HSE06 run on Ga7PSb6 in I-4m2 finished: calculated E_gap = 0.80 eV
PBEsol run on L12 NbRu3 in Pm-3m, -0.8% biaxial strain in the (111) plane finished: calculated E_gap = 0.00 eV; vs experiment: unstrained NbRu3 (phase not stated): band gap = 0 eV (a metal, no gap)
SCAN run on SrMgYWO6 in Cm finished: calculated E_gap = 0.00 eV
HISS run on Ti6AgAl in P-6m2 finished: calculated E_gap = 0.00 eV
r2SCAN-L run on ordered AgCl₀.₇₅Br₀.₂₅ in Pm3̄m finished: calculated E_gap = 1.07 eV
GW (G0W0@r2SCAN) run on Br₆Cs₂LiSb in Fm3̄m finished: calculated E_gap = 3.96 eV
PBEsol run on LuMg₃ in Fm3̄m finished: calculated E_gap = 0.00 eV
HSE06 run on ordered Zr₀.₂Ti₀.₈C in I4/m, lattice fixed to that of TaTi₄C₅ finished: calculated E_gap = 0.00 eV